DFT results

r2SCAN meta-GGA run on PrMo2Si2C (P4/mmm), (001) surface finished: surface formation energy = 1.6 J/m²
r2SCAN meta-GGA run on CdZnSb2 (P21/c) finished: volume = 27 A^3/atom
r2SCAN meta-GGA run on ZnSc8Ti9N18 (P-31m) finished: density ρ = 4.99 g/cm^3, energy above the lowest-energy combination of other phases = 28 meV per atom, crystal binding energy relative to isolated atoms = 6.44 eV atom⁻¹, total DOS at the Fermi energy = 0.28 per eV per atom
HSE06 hybrid DFT run on In₇AlO₁₂ (I4₁/acd, #142) finished: calculated energy band gap = 2.6 eV
r2SCAN+U run on Fe2O3 (Pna21) finished: density ρ = 4.97 g/cm^3, energy above the lowest-energy combination of other phases = 34 meV per atom; vs measured: Fe2O3 (hexagonal, R-3c): density = 5.24 g/cm³
r2SCAN meta-GGA run on Mg2Zn3Ga (P63/mmc), (10-12) surface finished: workfunction = 3.9 eV
r2SCAN meta-GGA run on CaSiTeO6 (P312), (10-11) surface (remark: may be polar) finished: surface formation energy = 1.2 J/m²
r2SCAN+U run on LaGdCuTiO6 (P21) finished: volume = 12 A^3/atom
r2SCAN meta-GGA run on Mo2F (P-3m1) finished: rms Fermi velocity = 5.47 10⁵ m/s, plasma frequency along the a axis = 8.89 eV, unscreened plasma frequency along b = 8.89 eV, c-axis plasma energy ħω_p = 2.81 eV
r2SCAN meta-GGA run on Ta₃NbMo₂C₂N₄ (Amm2, #38) finished: magnetic moment per atom = 0.0 Bohr magnetons per atom
r2SCAN+rVV10 run on BaSn₂Te₃ (P3̄m1, #164) finished: bulk modulus K = 41 GPa
r2SCAN+U run on BeCr₂O₄ (Fd3̄m, #227) finished: density ρ = 4.74 g/cm^3, energy above the lowest-energy combination of other phases = 64 meV per atom; vs measured: BeCr2O4 (Pnma): density = 4420 kg/m³
Boltzmann equation in PET-MAD, on a structure that the potential relaxed and DFT didn't run on Au₃ScO₆ (C2/m, #12), temperature: 300 finished: MLIP-BTE fraction of phonon thermal conductivity arising from intermode tunneling at 300 K = 7.47 %, four-phonon scattering fraction for heat-carrying phonons at 300 K (BTE, MLIP) = 20.3 %, phonon mean-free-path at a normalised accumulated thermal conductivity of 0.5 at 300 K (Peierls–Boltzmann equation, ML interatomic potential) = 14.3 nm, a-axis lattice thermal conductivity at 300 K (BTE, machine-learned potential) = 4.76 W/m-K, lattice thermal conductivity κ_b at 300 K from BTE calculations with an ML potential = 4.39 W/m-K, phonon thermal conductivity along the c axis at 300 K from the BTE with an ML potential = 3.97 W/m-K
r2SCAN meta-GGA run on Al2SiCN2 (Cmc21) finished: volume = 10 A^3/atom
r2SCAN+U run on copper metaborate CuB₂O₄ finished: bulk modulus K = 190 GPa
r2SCAN meta-GGA run on Sn₂Se₃ (R3̄m, #166) finished: ω_p,mid/ω_p,max (principal values) = 1, solar absorptance of a flat surface = 56 %, quasi-static Q_LSPR (−ε_1/ε_2) at 1550 nm = 0.48, reflectance at 1550 nm = 68 %, reflectance contrast between polarisations at 1550 nm = 13 points
r2SCAN meta-GGA run on KSr2Ca2Pt4Zn2P6 (P-3m1) finished: bulk modulus K = 80 GPa
derived from AMSET without the carriers' screening of phonons (r2SCAN's bands fitted to HSE06's, with spin-orbit coupling), and from the phonons' Boltzmann equation (r2SCAN+rVV10) run on Se₂S (P2₁/c, #14), temperature: 900, bands: hse06, carriers: electrons, doping: 19 finished: maximum n-type thermoelectric figure of merit at 900 K (κ_L scaled from 300 K) = 1.99
r2SCAN's bands fitted to HSE06's (with spin-orbit coupling) run on CsNbWTe₄ (Pbcm, #57), temperature: 600, bands: hse06, carriers: holes, doping: 19 finished: HSE06+SOC band gap of the bands used = 0.99 eV
Boltzmann equation in the hybrid HSE06, with As's mass set to 31 run on AgGaSi₂AsP₃ (P1, #1), temperature: 300, grain: 50, mass of: As, mass: 31.0 finished: orientationally averaged lattice thermal conductivity κ_lat with boundary scattering in 50 nm grains and a modified mass for one element (HSE06-BTE, T = 300 K) = 3.73 W/m-K
r2SCAN meta-GGA run on LuCuTe2 (R3m) finished: density ρ = 7.32 g/cm^3, crystal binding energy relative to isolated atoms = 4.17 eV atom⁻¹
r2SCAN meta-GGA run on Fe12GaSi3 (R-3m) finished: ΔE_f = -0.2 eV atom⁻¹
HSEsol run on AgIn₃Sb₂Te₂ (P4̄m2, #115) (remark: without LO-TO splitting) finished: top zone-centre optical mode = 189 1/cm
r2SCAN+U run on CuZnO₂ (P4₂/mmc, #131) finished: magnetic moment per atom = 0.0 Bohr magnetons per atom